Computed values

## CuTiZrS₄ (Imma), neutral Ti vacancy, 28-atom cell, from the pure elements
r2SCAN+D3(BJ)-ATM results
formation enthalpy: 4.09 eV

## In₃Ga₂Al₂P₇ (R3m), neutral Ga vacancy (site 1 of 2), 42-atom cell, from the pure elements
AM05 results
remark: doubtful: it includes the strain energy of another functional's geometry
formation enthalpy: 3.25 eV

## VMo₄Ge₃ (C2/c), neutral Ge vacancy (next to 2 Ge and 8 Mo), 32-atom cell, from the pure elements
BEEF-vdW results
remark: doubtful: it includes the strain energy of another functional's geometry
formation enthalpy: 0.64 eV

## LaYPd₆ (P4/mmm), neutral Y vacancy, 32-atom cell, from the pure elements
r²SCAN results
remark: doubtful
formation enthalpy: 5.52 eV

## As₂Te₅ (C2/m), neutral antisite As on the Te sublattice (2-fold site), 35-atom cell, Te-rich
rVV10 results
formation enthalpy: 0.19 eV

## Mg₄YPt₂ (P4₂/mnm), neutral B in an interstitial position, 28-atom cell, from the pure elements
r2SCAN+SOC results
remark: doubtful: it includes the strain energy of another functional's geometry
formation enthalpy: 0.86 eV

## Ba4SnP (P4/mmm), neutral Sn vacancy, 24-atom cell, from the pure elements
r²SCAN results
formation enthalpy: 2.89 eV

## Ga₃Al₅Sb₈ (R3m), neutral Ga vacancy (site 3 of 3), 48-atom cell, from the pure elements
PBEsol results
remark: doubtful
formation enthalpy: 2.21 eV

## Cs₂TaOCl₅ (I4mm), neutral Cl vacancy (site 2 of 2), 36-atom cell, from the pure elements
r²SCAN results
formation enthalpy: 3.15 eV

## Ti5Ta5Si6 (Amm2), neutral Ta vacancy (next to 5 Si, 6 Ta and 4 Ti), 32-atom cell, from the pure elements
PET-OMat-S (machine-learned potential) results
formation enthalpy: 3.29 eV

## RuPt₂NiAl₄ (I4/mmm), neutral antisite Ni on the Ru sublattice, 32-atom cell, from the pure elements
r2SCAN+rVV10 results
formation enthalpy: 0.75 eV

## Ga6AlBAs8 (Pm), neutral B-on-As antisite (site 7 of 8), 32-atom cell, from the pure elements
PBEsol results
remark: doubtful
formation enthalpy: 2.50 eV

## CsK3Au2Sb2 (Pm), neutral K interstitial, 32-atom cell, from the pure elements
r2SCAN+rVV10 results
remark: doubtful
formation enthalpy: 1.15 eV

## Y₂ScN₃ (Cmc2₁), neutral Y vacancy, 36-atom cell, from the pure elements
LDA results
remark: doubtful: it includes the strain energy of another functional's geometry
formation enthalpy: 9.45 eV

## ScAu4Zn3 (P4/mmm), neutral Sc-on-Zn antisite (site 1 of 3), 32-atom cell, from the pure elements
r2SCAN+SOC results
remark: doubtful: it includes the strain energy of another functional's geometry
formation enthalpy: -0.51 eV

## SrTcO₃ (Imma), neutral O vacancy (4-fold site), 30-atom cell, from the pure elements
PBEsol results
formation enthalpy: 4.20 eV